Ca₃Sn₅ (Cmcm, No. 63)
functional: LAK
remark: doubtful: it includes the strain energy of another functional's geometry
heat of formation: -0.4 eV/atom

ordered W₀.₅Mo₀.₅S₀.₅Se₁.₅ (P2/m, No. 10), 2D slab, thickness 1 layer
functional: HSE06+D3
remark: doubtful
electron affinity χ: 3.5 eV

ZrTa₂NbN₄ (P4mm, No. 99), (110) surface, thickness t = 11.0 Å
functional: HSE06
remark: doubtful
density of states within about 0.2 eV of the Fermi energy: 0.227 states/eV per atom

Ti₂WIn (P4/mmm, No. 123), neutral vacant In site (Va_In), cell size N_atoms = 32
functional: PBEsol
density of states within about 0.4 eV of the Fermi energy: 0.746 states/eV per atom

Y₄Ir₃Au (P4/mmm, No. 123)
functional: LDA
density of states within about 0.4 eV of the Fermi energy: 0.473 states/eV per atom

α-lead monoxide, Y substitutional on Pb (Y_Pb), substitution level 1/16
functional: LDA
remark: doubtful: the moment doesn't fit the electron count, so bands are partly filled on this k-mesh
total magnetic moment per cell: 0.852 Bohr magnetons
largest on-site spin moment: 0.075 Bohr magnetons

SrCa2In2Ge (Cmcm)
functional: TASK
density of states within about 0.4 eV of the Fermi energy: 0.337 states/eV per atom

ilmenite zinc metastannate, Te substitutional on Sn (Te_Sn), substitution level 1/8
functional: PBEsol
energy of substitution: 2.8 eV

V4W3Cr (P4/mmm), (110) surface, 4.3 Å film
functional: r2SCAN
mean distance to the closest neighbouring atom: 2.429 angstrom
vertical distance between the film's topmost and bottommost nuclei: 2.039 angstrom
shortest interatomic distance: 2.296 angstrom

V₂Ga, film, in (110) orientation,, ≈11 Å thick, Ga → Al substitution at the outermost Ga sites
functional: r2SCAN
density of states within about 0.2 eV of the Fermi energy: 0.741 states/eV per atom
DOS spin polarization near EF: -5.59 %
largest on-site spin moment: 1.488 Bohr magnetons

Cs₂UBr₆ (cesium hexabromouranate(IV)) (Fm-3m, No. 225), (111) surface, thickness t = 19.1 Å
functional: PBEsol
mean distance to the closest neighbouring atom: 2.986 angstrom
vertical distance between the film's topmost and bottommost nuclei: 15.88 angstrom
shortest interatomic distance: 2.741 angstrom

Li₆TaNb₄VCo₆Al₆ (P1, No. 1)
functional: PBEsol
transverse elastic wave velocity in the polycrystal: 3.728 km/s
elastic Debye temperature θD: 523.1 K

MAX-phase Mo₂GaC, Sn substitutional on Mo (Sn_Mo), substitution level 1/16
functional: PBEsol
density of states within about 0.4 eV of the Fermi energy: 0.595 states/eV per atom

PbO₂ (lead(IV) oxide) (Pnma, No. 62), Y substitutional on Pb (Y_Pb), substitution level 1/8
functional: LDA
remark: doubtful: it includes the strain energy of another functional's geometry
energy of substitution: -5.8 eV

Nb2Cr (I4/mmm), neutral B interstitial, 27-atom cell, Nb-rich
functional: r2SCAN
ΔEf: 0.2 eV

Ca2MgZn4Ge3 (P-4m2), In substituting for Mg, 1 in 4
functional: LDA
remark: doubtful: it includes the strain energy of another functional's geometry
energy of substitution: 0.3 eV